DFT results

Crystal	Symmetry	System	Method	Remark	Result
TiTaVN3	Imm2	-	LAK	-	volume 10 Å³ per atom
CsRbCd2F6	Fm-3m	under uniaxial strain of +2% in the [111] direction	PBE	doubtful	hole mass (harmonic mean over directions) 1.023 m_e
Pb2HfTiO6	R3m	-	LAK	-	computed band gap 3.2 eV
defect chalcopyrite ZnGa2S4	-	-	PBEsol	-	volume 20 Å³ per atom